Computed values

r²SCAN+rVV10 gives EuMg2Sb2 (space group P-3m1) a modulus of the magnesium nuclear quadrupole coupling e²Qq/h of 0.200 MHz, a highest nuclear quadrupole resonance frequency of magnesium of 0.060 MHz, a zz component of the Sb electric-field-gradient tensor in its principal axis system of 0.23 ×10²¹ V/m², a Sb-site field-gradient asymmetry parameter of 0.00, a modulus of the antimony nuclear quadrupole coupling e²Qq/h of 3.00 MHz and a highest nuclear quadrupole resonance frequency of antimony of 0.901 MHz.
r²SCAN predicts that Sc2Mg2InGa (space group P-6m2) has a modulus of the indium nuclear quadrupole coupling e²Qq/h of 126 MHz, a highest nuclear quadrupole resonance frequency of indium of 21.0 MHz, a zz component of the Ga electric-field-gradient tensor in its principal axis system of 4.28 ×10²¹ V/m², a Ga-site field-gradient asymmetry parameter of 0.00, a modulus of the gallium nuclear quadrupole coupling e²Qq/h of 17.7 MHz and a highest nuclear quadrupole resonance frequency of gallium of 8.84 MHz.
r²SCAN+U gives rhombohedral CsCeZn2Br8 (space group R-3, no. 148) a modulus of the zinc nuclear quadrupole coupling e²Qq/h of 12.6 MHz and a highest nuclear quadrupole resonance frequency of zinc of 3.79 MHz.
r²SCAN gives tetragonal La2Pd4CuSb3 (space group P-4m2, no. 115) a modulus of the copper nuclear quadrupole coupling e²Qq/h of 17.7 MHz and a highest nuclear quadrupole resonance frequency of copper of 8.86 MHz.
r²SCAN+rVV10 gives C8H2O4Br4 (space group C2/m) a modulus of the bromine nuclear quadrupole coupling e²Qq/h of 609 MHz and a highest nuclear quadrupole resonance frequency of bromine of 305 MHz.
r²SCAN predicts that Rb2Eu(CO3)2 (space group R-3m) has a modulus of the europium nuclear quadrupole coupling e²Qq/h of 10.5 MHz, a highest nuclear quadrupole resonance frequency of europium of 3.16 MHz, a zz component of the C electric-field-gradient tensor in its principal axis system of 2.94 ×10²¹ V/m², a C-site field-gradient asymmetry parameter of 0.00, a zz component of the O electric-field-gradient tensor in its principal axis system of 12.2 ×10²¹ V/m² and an O-site field-gradient asymmetry parameter of 0.98.
r²SCAN gives orthorhombic ZnIn14Ga (space group Cmmm, no. 65) a modulus of the gallium nuclear quadrupole coupling e²Qq/h of 5.76 MHz and a highest nuclear quadrupole resonance frequency of gallium of 2.89 MHz.
r²SCAN gives Sc6ZnIn (space group P4/mmm) a modulus of the indium nuclear quadrupole coupling e²Qq/h of 14.0 MHz and a highest nuclear quadrupole resonance frequency of indium of 2.34 MHz.
r²SCAN+rVV10 predicts that Ba2BiAt (space group R-3m) has a modulus of the bismuth nuclear quadrupole coupling e²Qq/h of 113 MHz, a highest nuclear quadrupole resonance frequency of bismuth of 18.8 MHz, a zz component of the At electric-field-gradient tensor in its principal axis system of -8.61 ×10²¹ V/m² and an At-site field-gradient asymmetry parameter of 0.00.
r²SCAN predicts that monoclinic K2Hg3V2O8(OH)2 (space group C2/m, no. 12) has a modulus of the vanadium nuclear quadrupole coupling e²Qq/h of 4.91 MHz, a highest nuclear quadrupole resonance frequency of vanadium of 1.04 MHz, a zz component of the H electric-field-gradient tensor in its principal axis system of 2.83 ×10²¹ V/m², a H-site field-gradient asymmetry parameter of 0.11, a modulus of the hydrogen nuclear quadrupole coupling e²Qq/h of 0.196 MHz and a highest nuclear quadrupole resonance frequency of hydrogen of 0.153 MHz.
r²SCAN predicts that tetragonal Ti2ReZn (space group P4/mmm, no. 123) has a modulus of the rhenium nuclear quadrupole coupling e²Qq/h of 690 MHz, a highest nuclear quadrupole resonance frequency of rhenium of 207 MHz, a zz component of the Zn electric-field-gradient tensor in its principal axis system of -1.46 ×10²¹ V/m², a Zn-site field-gradient asymmetry parameter of 0.00, a modulus of the zinc nuclear quadrupole coupling e²Qq/h of 4.30 MHz and a highest nuclear quadrupole resonance frequency of zinc of 1.29 MHz.
r²SCAN predicts that orthorhombic EuCo2Ga3 (space group Cmcm, no. 63) has a modulus of the cobalt nuclear quadrupole coupling e²Qq/h of 12.4 MHz and a highest nuclear quadrupole resonance frequency of cobalt of 2.55 MHz.
r²SCAN predicts that cubic K2URuO6 (space group Fm-3m, no. 225) has a modulus of the ruthenium nuclear quadrupole coupling e²Qq/h of 90.8 MHz, a highest nuclear quadrupole resonance frequency of ruthenium of 27.3 MHz, a zz component of the O electric-field-gradient tensor in its principal axis system of 6.55 ×10²¹ V/m², an O-site field-gradient asymmetry parameter of 0.28, a modulus of the oxygen nuclear quadrupole coupling e²Qq/h of 4.05 MHz and a highest nuclear quadrupole resonance frequency of oxygen of 1.20 MHz.
r²SCAN gives orthorhombic CaMgGa2 (space group Pnma, no. 62) a modulus of the magnesium nuclear quadrupole coupling e²Qq/h of 5.81 MHz and a highest nuclear quadrupole resonance frequency of magnesium of 1.62 MHz.
r²SCAN+rVV10 gives tetragonal BaBi4O6Cl2 (space group I4/mmm, no. 139) a modulus of the chlorine nuclear quadrupole coupling e²Qq/h of 8.21 MHz and a highest nuclear quadrupole resonance frequency of chlorine of 4.11 MHz.
r²SCAN gives rhombohedral ScHfPSe (space group R3m, no. 160) a modulus of the hafnium nuclear quadrupole coupling e²Qq/h of 12.4 MHz, a highest nuclear quadrupole resonance frequency of hafnium of 2.66 MHz, a zz component of the P electric-field-gradient tensor in its principal axis system of 0.48 ×10²¹ V/m², a P-site field-gradient asymmetry parameter of 0.00, a zz component of the Se electric-field-gradient tensor in its principal axis system of 3.19 ×10²¹ V/m² and a Se-site field-gradient asymmetry parameter of 0.00.
r²SCAN gives monoclinic Pd2Pt4Bi (space group C2/m, no. 12) a modulus of the bismuth nuclear quadrupole coupling e²Qq/h of 203 MHz and a highest nuclear quadrupole resonance frequency of bismuth of 33.1 MHz.
r²SCAN+rVV10 predicts that rhombohedral Rb2KAg3Bi2 (space group R-3m, no. 166) has a modulus of the bismuth nuclear quadrupole coupling e²Qq/h of 214 MHz and a highest nuclear quadrupole resonance frequency of bismuth of 35.7 MHz.
r²SCAN+rVV10 gives orthorhombic SrSbAs (space group Cmm2, no. 35) a modulus of the arsenic nuclear quadrupole coupling e²Qq/h of 188 MHz and a highest nuclear quadrupole resonance frequency of arsenic of 99.5 MHz.
r²SCAN predicts that orthorhombic BaSrAgZn (space group Amm2, no. 38) has a modulus of the zinc nuclear quadrupole coupling e²Qq/h of 10.2 MHz and a highest nuclear quadrupole resonance frequency of zinc of 3.07 MHz.
r²SCAN predicts that tetragonal GeV4S8 (space group I-4m2, no. 119) has a modulus of the vanadium nuclear quadrupole coupling e²Qq/h of 2.50 MHz and a highest nuclear quadrupole resonance frequency of vanadium of 0.526 MHz.
r²SCAN gives tetragonal SrAu5In (space group I-4m2, no. 119) a modulus of the indium nuclear quadrupole coupling e²Qq/h of 127 MHz and a highest nuclear quadrupole resonance frequency of indium of 21.1 MHz.
r²SCAN gives orthorhombic Ni4GaGe (space group Pmc21, no. 26) a modulus of the germanium nuclear quadrupole coupling e²Qq/h of 34.2 MHz and a highest nuclear quadrupole resonance frequency of germanium of 5.70 MHz.
r²SCAN+rVV10 gives triclinic C15H17ClN2O (space group P-1, no. 2) a modulus of the chlorine nuclear quadrupole coupling e²Qq/h of 3.30 MHz and a highest nuclear quadrupole resonance frequency of chlorine of 1.77 MHz.
r²SCAN+rVV10 gives monoclinic K2Li2NpSe4 (space group C2/m, no. 12) a modulus of the lithium nuclear quadrupole coupling e²Qq/h of 0.029 MHz and a highest nuclear quadrupole resonance frequency of lithium of 0.015 MHz.
r²SCAN predicts that orthorhombic ZrTi4Ni2 (space group Cmmm, no. 65) has a modulus of the nickel nuclear quadrupole coupling e²Qq/h of 1.54 MHz and a highest nuclear quadrupole resonance frequency of nickel of 0.817 MHz.
r²SCAN predicts that Sc2Ni2Ge (space group C2/c) has a modulus of the nickel nuclear quadrupole coupling e²Qq/h of 17.8 MHz, a highest nuclear quadrupole resonance frequency of nickel of 8.97 MHz, a zz component of the Ge electric-field-gradient tensor in its principal axis system of -3.41 ×10²¹ V/m², a Ge-site field-gradient asymmetry parameter of 0.10, a modulus of the germanium nuclear quadrupole coupling e²Qq/h of 16.2 MHz and a highest nuclear quadrupole resonance frequency of germanium of 2.69 MHz.
r²SCAN+rVV10 predicts that tetragonal La2InSb4 (space group P-4m2, no. 115) has a modulus of the indium nuclear quadrupole coupling e²Qq/h of 54.5 MHz and a highest nuclear quadrupole resonance frequency of indium of 9.09 MHz.
r²SCAN gives monoclinic Ca2AlRhO6 (space group P21/c, no. 14) a modulus of the aluminum nuclear quadrupole coupling e²Qq/h of 0.645 MHz, a highest nuclear quadrupole resonance frequency of aluminum of 0.190 MHz, a zz component of the Rh electric-field-gradient tensor in its principal axis system of 1.47 ×10²¹ V/m² and a Rh-site field-gradient asymmetry parameter of 0.63.
r²SCAN+U predicts that trigonal SrCo2F6 (space group P-31m, no. 162) has a modulus of the cobalt nuclear quadrupole coupling e²Qq/h of 98.1 MHz, a highest nuclear quadrupole resonance frequency of cobalt of 21.0 MHz, a zz component of the F electric-field-gradient tensor in its principal axis system of -5.38 ×10²¹ V/m² and a F-site field-gradient asymmetry parameter of 0.36.
r²SCAN+rVV10 gives monoclinic In2NbCl4F2 (space group C2/m, no. 12) a modulus of the niobium nuclear quadrupole coupling e²Qq/h of 32.0 MHz, a highest nuclear quadrupole resonance frequency of niobium of 5.33 MHz, a zz component of the Cl electric-field-gradient tensor in its principal axis system of 7.07 ×10²¹ V/m², a Cl-site field-gradient asymmetry parameter of 0.28, a modulus of the chlorine nuclear quadrupole coupling e²Qq/h of 14.0 MHz and a highest nuclear quadrupole resonance frequency of chlorine of 7.07 MHz.
r²SCAN predicts that cubic Zr3Cu2Zn (space group Fd-3m, no. 227) has a modulus of the copper nuclear quadrupole coupling e²Qq/h of 0.475 MHz, a highest nuclear quadrupole resonance frequency of copper of 0.238 MHz, a zz component of the Zn electric-field-gradient tensor in its principal axis system of 0.49 ×10²¹ V/m², a Zn-site field-gradient asymmetry parameter of 0.00, a modulus of the zinc nuclear quadrupole coupling e²Qq/h of 1.44 MHz and a highest nuclear quadrupole resonance frequency of zinc of 0.432 MHz.